| Formula | Symmetry | Case | Functional | Remark | Result |
|---|---|---|---|---|---|
| MnCoNi2 | P4/mmm | - | PET-OMat-S (machine-learned potential) | - | elastic stiffness c44 127.3 GPa; polycrystalline Poisson's ratio ν (Hill average) 0.273 |
| BaSr3Cu2 | No. 12 | Au_Cu defect (site 2 of 2), 1 in every 12 substituted | LDA | - | DOS within ~0.4 eV of E_F 0.706 states/eV per atom |
| SrAg2Zn | No. 166 | (11-20)-oriented surface, 9.1 Å thick layer | r2SCAN | - | DOS within ~0.2 eV of E_F 0.365 states/eV per atom |
| BaScTe3 | No. 12 | - | PET-OMAD-S+D3(BJ) (machine-learned potential) | - | lowest optical phonon frequency at Γ (imaginary shown as negative) 28.81 cm^-1 |
| NpAs2 | No. 129 | (100)-oriented surface, 3.9 Å thick layer | PBEsol+SOC | - | work function φ 4.5 eV |
| CdZn4O5 | No. 119 | Ga_Cd defect, 1 in every 5 substituted | LDA | doubtful: it includes the strain energy of another functional's geometry | substitution energy E_sub -1.9 eV |
| GeSi13 | No. 8 | P_Si defect (site 7 of 7), 1 in every 65 substituted | PBEsol | - | substitution energy E_sub 0.2 eV |
| Y4CuIn | No. 11 | (010)-oriented surface, 10.4 Å thick layer | r2SCAN | - | calculated electronic band gap 0.0 eV |
| Al2CO | No. 122 | F_O defect, 1 in every 8 substituted | DD-RSH-CAM | doubtful | net magnetic moment of the simulation cell (spin only) 0.000 Bohr magnetons; largest local magnetic moment (spin contribution) 0.000 Bohr magnetons |
| Nb3Mo13 | No. 221 | - | r2SCAN | - | unit cell dimension a 6.349 Å; density 9.899 g/cm3; average nearest-neighbor distance ⟨d_NN⟩ 2.742 Å; average nearest-neighbor distance around Nb (CN = 8) 2.754 Å |
| SrPtZn | No. 129 | (100)-oriented surface, 8.7 Å thick layer | rev-vdW-DF2 | doubtful | DOS within ~0.2 eV of E_F 0.385 states/eV per atom |
| Ga8P5As3 | No. 156 | P_Ga^{0} defect (site 3 of 8), 48-atom cell, chemical potentials of the pure elements | LDA | doubtful: it includes the strain energy of another functional's geometry | formation energy E_f 2.4 eV |
| Cd5HgS3Se3 | No. 8 | S_i^{0} defect, 36-atom cell, chemical potentials of the pure elements | HSE06 | - | formation energy E_f 1.2 eV |
| ZrPtGa2 | No. 62 | Vac_Ga^{0} defect (next to 3 Ga, 2 Pt and 4 Zr), 32-atom cell, chemical potentials of the pure elements | PET-OMAD-S (machine-learned potential) | - | formation energy E_f 1.9 eV |
| Ca3MgAg2 | P4/mmm | - | vdW-DF-cx | doubtful: it includes the strain energy of another functional's geometry | E_f -0.2 eV atom⁻¹ |
| In2STe2 | Imm2 | (100) surface, 6.5 Å film | r2SCAN | - | surface energy σ 0.4 J m⁻² |